Crystal; Symmetry; Case; Functional; Remark; Result
Ga1 In2 P3; P3m1; biaxial ε_∥ = -2.25%, (0001) plane; r2SCAN meta-GGA; without LO-TO splitting; highest optical phonon frequency at Γ 372 cm⁻¹
Ca1 Cl1 Cs2 I3; Immm; -; r2SCAN+D3(BJ); -; "direction-averaged optical dielectric constant 2.928; orientationally averaged refractive index in the long-wavelength limit 1.711"
Ga1 Ni2 Ta1; Fm-3m; -; DFT-LDA; -; lowest q = 0 optical phonon frequency ν_opt (minus sign if imaginary) 140.3 cm⁻¹
SrPb2SnTe4; P4/mmm; -; r2SCAN+rVV10; -; orientationally averaged effective hole mass (harmonic average) 0.157 m₀